V$_2$O$_3$F (space group Amm2) / r2SCAN+U shifted to the HSE06 gap / real part of the refractive index for E ∥ a at 589 nm 3.19 / RI at 589 nm (along b) 3.43 / index of refraction for c-polarized light (589 nm) 3.01
Rb2OsO2Cl4 (space group I4/mmm) / r2SCAN+rVV10 shifted to the HSE06 gap / ordinary index n$_o$ at 589 nm (E ⊥ c) 1.84 / index of refraction for c-polarized light (589 nm) 2.10
TlTaCl$_6$ (space group C2/c) / r2SCAN+rVV10 shifted to the HSE06 gap / RI at 589 nm (along b) 2.17 / refractive index at 24° from [001] at a wavelength of 589 nm 2.20 / refractive index at 589 nm in a direction 13° from the a axis 2.22
TlMnScTe$_3$ (space group Cmcm) / r2SCAN+rVV10 shifted to the HSE06 gap / real part of the refractive index for E ∥ a at 589 nm 4.58 / RI at 589 nm (along b) 3.73 / index of refraction for c-polarized light (589 nm) 4.24
SrLa$_4$Al$_4$TiO$_{15}$ (space group Pmma) / r2SCAN shifted to the HSE06 gap / real part of the refractive index for E ∥ a at 589 nm 2.10 / RI at 589 nm (along b) 2.10 / index of refraction for c-polarized light (589 nm) 2.11
Pb$_5$SnSe$_6$ (space group C2/m) / r2SCAN+rVV10 shifted to the HSE06 gap / refractive index at 32° from [001] at a wavelength of 589 nm 5.29 / RI at 589 nm (along b) 5.43 / refractive index at 589 nm in a direction 51° from the a axis 5.46
LiAlSe₂ (lithium aluminum diselenide) (space group Pna2₁) / r2SCAN shifted to the HSE06 gap / real part of the refractive index for E ∥ a at 589 nm 2.25 / RI at 589 nm (along b) 2.24 / index of refraction for c-polarized light (589 nm) 2.26
Ag2SnTe2 (space group Pm) / r2SCAN+rVV10 shifted to the HSE06 gap / refractive index at 589 nm in a direction 27° from the a axis 4.16 / RI at 589 nm (along b) 4.07 / refractive index at 43° from [001] at a wavelength of 589 nm 4.88
Ba$_2$Ga$_3$Te$_6$O$_{16}$F$_5$ (space group P4/mbm) / r2SCAN shifted to the HSE06 gap / ordinary index n$_o$ at 589 nm (E ⊥ c) 1.94 / index of refraction for c-polarized light (589 nm) 1.98
CoU$_2$F$_{10}$·8H$_2$O (space group P2$_1$/c) / r2SCAN+U+rVV10 shifted to the HSE06 gap / RI at 589 nm (along b) 1.53 / refractive index at 42° from [001] at a wavelength of 589 nm 1.54 / refractive index at 589 nm in a direction 47° from the a axis 1.55
C14H14B2CuN2O8S4 (space group P-1) / r2SCAN+rVV10 shifted to the HSE06 gap / refractive index at 589 nm in a direction 37° from the a axis 1.70 / refractive index at 26° from [001] at a wavelength of 589 nm 2.03 / n(589 nm) at 45° from the b axis 2.26
lithium permanganate (LiMnO$_4$) (space group Cmcm) / r2SCAN shifted to the HSE06 gap / real part of the refractive index for E ∥ a at 589 nm 2.57 / RI at 589 nm (along b) 2.52 / index of refraction for c-polarized light (589 nm) 2.49
BaMg$_2$As$_2$ (space group Fddd) / r2SCAN+rVV10 shifted to the HSE06 gap / real part of the refractive index for E ∥ a at 589 nm 3.29 / RI at 589 nm (along b) 3.56 / index of refraction for c-polarized light (589 nm) 3.20
Na$_2$AcPuO$_6$ (space group P2$_1$/c) / r2SCAN shifted to the HSE06 gap / refractive index at 20° from [001] at a wavelength of 589 nm 2.20 / refractive index at 589 nm in a direction 54° from the a axis 2.21 / RI at 589 nm (along b) 2.22
Tutton salt Tl$_2$Cu(SO$_4$)$_2$·6H$_2$O / r2SCAN shifted to the HSE06 gap / refractive index at 46° from [001] at a wavelength of 589 nm 1.59 / RI at 589 nm (along b) 1.59 / refractive index at 589 nm in a direction 30° from the a axis 1.60 [experiment: refractive index 1.6096 (at 589 nm, middle principal value)]
KLiCdO$_2$ (space group C2/m) / r2SCAN shifted to the HSE06 gap / refractive index at 58° from [001] at a wavelength of 589 nm 1.86 / RI at 589 nm (along b) 1.93 / refractive index at 589 nm in a direction 26° from the a axis 2.00
BaPb(SO$_4$)$_2$ (space group Pmc2$_1$) / r2SCAN shifted to the HSE06 gap / real part of the refractive index for E ∥ a at 589 nm 1.79 / RI at 589 nm (along b) 1.80 / index of refraction for c-polarized light (589 nm) 1.81
GdCrVO6 (space group Cc) / r2SCAN+U shifted to the HSE06 gap / refractive index at 10° from [001] at a wavelength of 589 nm 2.35 / RI at 589 nm (along b) 2.52 / index of refraction at 589 nm approximately perpendicular to the bc-plane 2.68
Rb$_2$CeU$_3$O$_{12}$ (space group R-3m) / r2SCAN shifted to the HSE06 gap / ordinary index n$_o$ at 589 nm (E ⊥ c) 2.03 / index of refraction for c-polarized light (589 nm) 2.06
Y$_6$WO$_{12}$ (space group R-3) / r2SCAN shifted to the HSE06 gap / ordinary index n$_o$ at 589 nm (E ⊥ c) 2.07 / index of refraction for c-polarized light (589 nm) 2.02
RaPb$_2$(CO$_3$)$_2$F$_2$ (space group R-3m) / r2SCAN+rVV10 shifted to the HSE06 gap / ordinary index n$_o$ at 589 nm (E ⊥ c) 2.01 / index of refraction for c-polarized light (589 nm) 1.82
Fr$_3$LaSb$_2$O$_6$ (space group P-3m1) / r2SCAN shifted to the HSE06 gap / ordinary index n$_o$ at 589 nm (E ⊥ c) 1.99 / index of refraction for c-polarized light (589 nm) 1.91
NaLi$_3$CoTeO$_6$ (space group C2) / r2SCAN+U shifted to the HSE06 gap / refractive index along c* at a wavelength of 589 nm 1.79 / RI at 589 nm (along b) 1.84 / real part of the refractive index for E ∥ a at 589 nm 1.85
beta-strontium monouranate / r2SCAN shifted to the HSE06 gap+SOC / real part of the refractive index for E ∥ a at 589 nm 2.07 / RI at 589 nm (along b) 2.03 / index of refraction for c-polarized light (589 nm) 2.05